Computed values

Within DFT (r2SCAN), neutral O in an interstitial position (O(i)) in monoclinic Cs2KCdF6 (C2/m, #12) (relative to the pure elements, supercell of 30 atoms) is found to have a formation energy of 2.07 eV.
A neutral Bi-site vacancy (VBi) in tetragonal Cs2Lu2Bi2S (I4/mmm, #139) (relative to the pure elements, supercell of 35 atoms) was studied in hybrid DFT (HSE06) (remark: doubtful: it includes the strain energy of another functional's geometry), where its formation energy equals 2.54 eV.
A neutral Nb-site vacancy (VNb) in orthorhombic TaNb2WS8 (Imm2, #44) (relative to the pure elements, supercell of 24 atoms) was studied in HSE06+D3(BJ) (remark: doubtful: it includes the strain energy of another functional's geometry), where its formation energy equals 6.74 eV.
A neutral Sb-site vacancy (VSb) in tetragonal ordered InAs0.75Sb0.25 (I-42m, #121) (relative to the pure elements, supercell of 32 atoms) was studied in DFT (PBEsol), where its formation energy equals 2.29 eV.
Within TM, a neutral Al-on-Sn antisite defect (AlSn) in tetragonal Pt5AlSn (P4/mmm, #123) (relative to the pure elements, supercell of 28 atoms) (remark: doubtful: it includes the strain energy of another functional's geometry) is found to have a formation energy of -0.36 eV.
A neutral Co vacancy in RuCoAl (F-43m) (24-atom cell, from the pure elements) was studied in PET-OMat-S (machine-learned potential), where its formation energy equals 1.37 eV.
Within TPSS, a neutral Cd-on-Al antisite (site 1 of 2) in CdAl2SnO6 (R3) (40-atom cell, from the pure elements) (remark: doubtful: it includes the strain energy of another functional's geometry) is found to have a formation energy of 8.24 eV.
Within DFT (PBEsol), a neutral Cr-on-Ti antisite defect (CrTi) in orthorhombic Ti2CrCN2 (Immm, #71) (relative to the pure elements, supercell of 30 atoms) (remark: doubtful) is found to have a formation energy of 2.52 eV.
Within SOGGA, a neutral Ni-site vacancy (VNi) in tetragonal RuPtNiAl3 (P4mm, #99) (relative to the pure elements, supercell of 24 atoms) (remark: doubtful: it includes the strain energy of another functional's geometry) is found to have a formation energy of 1.60 eV.
A neutral Co-on-Ru antisite in RuCo2AlC (P4/mmm) (30-atom cell, from the pure elements) was studied in PET-OMat-S (machine-learned potential), where its formation energy equals -0.01 eV.
A neutral P-on-Ga antisite (site 4 of 6) in InGa6P3As4 (R3m) (42-atom cell, from the pure elements) was studied in DFT (LDA) (remark: doubtful: it includes the strain energy of another functional's geometry), where its formation energy equals 2.38 eV.
A neutral O-site vacancy (VO) (site 8 of 8) in monoclinic BiTeO4 (Cc, #9) (relative to the pure elements, supercell of 24 atoms) was studied in DFT (r2SCAN), where its formation energy equals 2.00 eV.
Neutral He in an interstitial position (He(i)) in monoclinic BaAu12 (C2/m, #12) (26-atom simulation cell, Au-rich chemical potentials) was studied in OFR2 (remark: doubtful: it includes the strain energy of another functional's geometry), where its formation energy equals 1.87 eV.
Within AM05, a neutral In vacancy (5-fold site) in BaMgIn3 (I4mm) (25-atom cell, from the pure elements) (remark: doubtful: it includes the strain energy of another functional's geometry) is found to have a formation energy of 1.38 eV.
Within r2SCAN-L, a neutral Zr interstitial in ZrWO4 (I41/amd) (24-atom cell, from the pure elements) (remark: doubtful: it includes the strain energy of another functional's geometry) is found to have a formation energy of 0.69 eV.
Within MS0, a neutral Se-on-Te antisite defect (SeTe) in trigonal Hf3S2SeTe3 (P31m, #157) (relative to the pure elements, supercell of 27 atoms) (remark: doubtful: it includes the strain energy of another functional's geometry) is found to have a formation energy of -0.83 eV.
A neutral Li-site vacancy (VLi) (4-fold site) in monoclinic ordered K0.4Li0.6I (C2/m, #12) (relative to the pure elements, supercell of 30 atoms) was studied in PET-OMat-S (machine-learned potential), where its formation energy equals 2.44 eV.
Within rVV10, a neutral Ga-on-In antisite (site 4 of 5) in In5GaSe6 (P3m1) (36-atom cell, from the pure elements) is found to have a formation energy of -0.09 eV.
Within DFT (PBEsol), the neutral Zn self-interstitial (Zn(i)) in tetragonal LaPt2Zn2 (P4/mmm, #123) (relative to the pure elements, supercell of 30 atoms) is found to have a formation energy of 0.75 eV.
A neutral K vacancy (6-fold site) in K2SnSe3 (P-1) (36-atom cell, from the pure elements) was studied in r2SCAN+rVV10 (remark: doubtful: it includes the strain energy of another functional's geometry), where its formation energy equals 3.97 eV.
Within hybrid DFT (HSE06), neutral H in an interstitial position (H(i)) in orthorhombic SrMg2Pd (Cmcm, #63) (relative to the pure elements, supercell of 32 atoms) (remark: doubtful: it includes the strain energy of another functional's geometry) is found to have a formation energy of -0.36 eV.
A neutral Au-site vacancy (VAu) in orthorhombic PdAu (Pmma, #51) (32-atom simulation cell, Au-rich chemical potentials) was studied in DFT (r2SCAN), where its formation energy equals 1.46 eV.
A neutral C vacancy (site 1 of 6) in VSiC2 (P3m1) (48-atom cell, from the pure elements) was studied in r2SCAN-L (remark: doubtful: it includes the strain energy of another functional's geometry), where its formation energy equals 1.29 eV.
A neutral F interstitial in In3Ga3Al2Sb8 (Cm) (48-atom cell, from the pure elements) was studied in DFT (PBEsol), where its formation energy equals -2.43 eV.
Within DFT (LDA), a neutral Cl-site vacancy (VCl) in rhombohedral ThOHCl (R-3m, #166) (relative to the pure elements, supercell of 32 atoms) (remark: doubtful: it includes the strain energy of another functional's geometry) is found to have a formation energy of 4.47 eV.
Within PET-MAD-S 1.6 (machine-learned potential), a neutral Si-on-Sn antisite (next to 3 C and 1 Si) in Sn2Si9C (P3m1) (36-atom cell, from the pure elements) is found to have a formation energy of 0.30 eV.
Within hybrid DFT (HSE06), a neutral Sc vacancy in Sc6NbO12 (R-3) (38-atom cell, from the pure elements) (remark: doubtful: it includes the strain energy of another functional's geometry) is found to have a formation energy of 11.51 eV.
Within hybrid DFT (HSE06), a neutral Ga-site vacancy (VGa) in hexagonal Mg3Ga (P-6m2, #187) (48-atom simulation cell, Mg-rich chemical potentials) (remark: doubtful: it includes the strain energy of another functional's geometry) is found to have a formation energy of 0.25 eV.
Within hybrid DFT (HSE06), the neutral Nb self-interstitial (Nb(i)) in monoclinic Ti4NbAl5 (Cm, #8) (relative to the pure elements, supercell of 30 atoms) (remark: doubtful: it includes the strain energy of another functional's geometry) is found to have a formation energy of 2.40 eV.
Within DFT (PBEsol), a neutral Ni-site vacancy (VNi) in hexagonal Hf5NiSb3 (P63/mcm, #193) (relative to the pure elements, supercell of 36 atoms) is found to have a formation energy of 1.22 eV.
Within DFT (PBEsol), neutral O in an interstitial position (O(i)) in rhombohedral ordered CdS0.5Se0.5 (R3m, #160) (relative to the pure elements, supercell of 48 atoms) is found to have a formation energy of -0.08 eV.
Within DFT (PBEsol), a neutral Au-on-Y antisite defect (AuY) in tetragonal LaYAuZn (P4mm, #99) (relative to the pure elements, supercell of 32 atoms) is found to have a formation energy of 0.69 eV.